[PET-OMat-S (machine-learned potential)] ordered Hf0.25Zr0.25Ti0.5O2 [Pmmm], -1% biaxial strain in the (001) plane: energy difference ΔE with respect to the unstrained lattice = 4.066 meV atom⁻¹, mean in-plane stress σ_∥ (positive = tensile) = -5.626 GPa
[PET-OMat-S (machine-learned potential)] YbC6 [P63/mmc], -2.25% biaxial strain in the (0001) plane, other dimensions held: energy difference ΔE with respect to the unstrained lattice = 28.41 meV atom⁻¹, mean in-plane stress σ_∥ (positive = tensile) = -21.66 GPa
[DFT-PBEsol] NiAuIn2 [P2/m], +0.75% biaxial strain in the (100) plane (remark: doubtful): energy difference ΔE with respect to the unstrained lattice = 0.576 meV atom⁻¹
[r2SCAN+D3(BJ)] 2H-stannic sulfide [P-3m1], -3.6% biaxial strain in the (0001) plane, other dimensions held: energy difference ΔE with respect to the unstrained lattice = 35.61 meV atom⁻¹, mean in-plane stress σ_∥ (positive = tensile) = -7.349 GPa
[DFT-PBE] alpha-quartz silicon(IV) oxide, -0.5% biaxial strain in the (0001) plane: energy difference ΔE with respect to the unstrained lattice = 0.185 meV atom⁻¹, mean in-plane stress σ_∥ (positive = tensile) = -0.470 GPa
[PBE+D3(BJ)] 1T-PtSSe, +2.4% biaxial strain in the (0001) plane: energy difference ΔE with respect to the unstrained lattice = 14.02 meV atom⁻¹, mean in-plane stress σ_∥ (positive = tensile) = 5.086 GPa
[PET-MAD-S 1.6 (machine-learned potential)] ordered Ga0.5Al0.5Sb [R3m], +1% biaxial strain in the (0001) plane: energy difference ΔE with respect to the unstrained lattice = 2.021 meV atom⁻¹, mean in-plane stress σ_∥ (positive = tensile) = 1.071 GPa
[DFT-r2SCAN] BeO [P42/mnm], +2% biaxial strain in the (001) plane: energy difference ΔE with respect to the unstrained lattice = 7.459 meV atom⁻¹, mean in-plane stress σ_∥ (positive = tensile) = 8.333 GPa
[GFN1-xTB (tight binding)] Pb3SnTe4 [P4/mmm], +1.2% biaxial strain in the (001) plane: energy difference ΔE with respect to the unstrained lattice = 8.144 meV atom⁻¹, mean in-plane stress σ_∥ (positive = tensile) = 3.662 GPa
[PET-OMat-S (machine-learned potential)] PtNi2 [Immm], -2% uniaxial strain along [100]: energy difference ΔE with respect to the unstrained lattice = 4.088 meV atom⁻¹, uniaxial tensile stress (negative in compression) = -5.457 GPa
[PET-OMat-S (machine-learned potential)] MoS2, sheet, +1.2% biaxial strain in its plane: energy difference ΔE with respect to the unstrained lattice = 4.040 meV atom⁻¹, average in-plane stress (tensile positive) = 1.806 N/m
[PET-MAD-S 1.6 (machine-learned potential)] Nb7Co6 mu phase, +2% biaxial strain in the (0001) plane: energy difference ΔE with respect to the unstrained lattice = 11.29 meV atom⁻¹, mean in-plane stress σ_∥ (positive = tensile) = 6.249 GPa
[PET-OMAD-S (machine-learned potential)] InGa6Sb7 [R3m], +2% uniaxial strain along [11-20], other dimensions held: energy difference ΔE with respect to the unstrained lattice = 2.952 meV atom⁻¹, uniaxial tensile stress (negative in compression) = 1.595 GPa
[PET-OMat-S (machine-learned potential)] C54-titanium disilicide, +2% uniaxial strain along [001]: energy difference ΔE with respect to the unstrained lattice = 5.597 meV atom⁻¹, uniaxial tensile stress (negative in compression) = 6.203 GPa
[DFT-PBEsol] ordered Sn0.1Ge0.1Si0.8 [R3m], -0.75% biaxial strain in the (0001) plane: energy difference ΔE with respect to the unstrained lattice = 1.447 meV atom⁻¹, mean in-plane stress σ_∥ (positive = tensile) = -1.408 GPa
[MACE-MPA-0 (machine-learned potential)] ordered GaAs0.8Sb0.2 [R3m], -2% biaxial strain in the (10-10) plane: energy difference ΔE with respect to the unstrained lattice = 7.019 meV atom⁻¹, mean in-plane stress σ_∥ (positive = tensile) = -2.331 GPa